Computed values

r2SCAN ΔSCF on HSE06 geometries run on Al2O3/GaN(0001), O atom (bonded to 3 Al at 1.77 to 1.99 Å; 2.5 Å from the defect's centre; 4.2 Å into the amorphous Al2O3 from the interface at the N face (000-1) of GaN) at interstitial H (charge -1; 4.2 Å into the amorphous Al2O3 from the interface at the Ga face (0001) of GaN) in a stack (remark: atoms' shifts narrowly missed their lab check; one small model of the interface; the glass has partly ordered) finished: O 1s XPS peak shift toward higher binding energy from the average position inside the amorphous Al2O3 before the defect is introduced = -1.07 eV
binary-encounter-Bethe (BEB) theory on G0W0 levels//ωB97X-D3(BJ) run on gaseous Al(tBu)Cl2, name: (tert-butyl)dichloroaluminium (remark: this method missed its lab check) finished: maximum total electron-impact ionization cross section = 21.2 Å²
r2SCAN+rVV10 run on pristine molybdenum (110) substrate, surface Mo atom (bonded to 10 Mo, and to Cl of the adsorbate; level with the adsorbate-free surface's top heavy atom; one of 10 alike) beside reacted WCl6 (split into Cl2W (on Mo) and 4 × Cl (on Mo)), surface coverage 0.89 nm⁻² (remark: other products may be lower) finished: shortest Mo–Mo bond length = 2.62 angstrom, Mo-Mo bond length (max) = 3.18 angstrom, Mo(surface)-Cl(adsorbate) bond distance = 2.45 angstrom
rev-vdW-DF2 run on hydroxylated α-Al2O3(0001) (15.3 bridging OH/nm²), band of the Al-O stretch of OH bonded to two Al (3 modes per cell) at the reacting site after the step O-SiMe3* + Al2Me6 → O-Al2Me5* + SiMe4 (earlier: SiMe3(NMe2) binds at O-H and loses NMe2 as HNMe2), lateral cell size 1.4 nm² (remark: not checked against measurements; the product may have lower forms; less sure, as it couples to atoms that were held) finished: integrated IR absorption intensity per cell, polarised along the surface normal = 50 km/mol
r²SCAN run on a-Ga-Zn-O (cation ratio Ga:Zn = 5:1), O atom (neighbours Ga at 1.79 Å (which has 3 O), Ga at 1.82 Å (4 O), Zn at 2.08 Å (5 O); 3.11 Å from the defect) at an O vacancy with one H 2.2 Å away (charge 0; as H on metal; the missing O was bonded to 2 Ga and 1 Zn; the metals nearest to the vacant site are Ga at 1.8 Å, Ga at 2.0 Å, Zn at 2.4 Å, Ga at 3.1 Å and Ga at 3.1 Å) (remark: not checked against measurements; a learned potential made the glass; this form is never the stable one in HSE06) finished: isotropic component of the ¹⁷O hyperfine tensor = -11.1 MHz, principal value of A(¹⁷O) with the smallest magnitude = 1.4 MHz, ¹⁷O HFC tensor principal value of intermediate magnitude = 1.8 MHz, principal ¹⁷O hyperfine coupling constant of largest magnitude = -36.5 MHz
GGA-PBEsol run on P grain-boundary diffusion in the Σ = 11 (113)[1-10] symmetric tilt GB of FCC Rh (remark: the same calculation in r2SCAN missed its lab check) finished: vacancy-mediated migration barrier of substitutional P on Rh sites along [1-10], as an P–vacancy pair = 1.18 eV, vacancy-mediated migration barrier of substitutional P on Rh sites along [33-2], as an P–vacancy pair = 1.39 eV, E_m^[1-10] (P interstitial/interstitialcy) = 2.32 eV, E_m^[33-2] (P interstitial/interstitialcy) = 2.87 eV
DD-r2SCAN run on rutile O2Sn, F–Ga defect pair (FO–GaSn), most stable geometry for each charge state (remark: the supercell may bias an open shell's anisotropy; not checked against measurements) finished: sensitivity of the defect formation energy to biaxial tensile strain in the (001) plane, charge state +1, electron chemical potential at the VBM = 43 meV/%, first derivative of the defect formation energy with respect to tensile strain, [100] uniaxial stress, q = +1, Fermi level pinned at the top of the valence band = 8 meV/%
rev-vdW-DF2 run on nitrogen diffusion from below toward the Cu(100) surface, adsorbed nitrogen at 5.1 atoms per nm² (3 per cell), only the most loosely bound atom below the surface, moving from its most favorable site between 2.15 and 4.3 Å deep to the most favorable one at most 2.15 Å deep (remark: not checked against measurements) finished: overall activation barrier E_a (not ZPE-corrected) = 0.98 eV, zero-point energy (ZPE) contribution to the activation barrier = -0.03 eV, kinetic prefactor (300 °C) = 8.5e+12 s⁻¹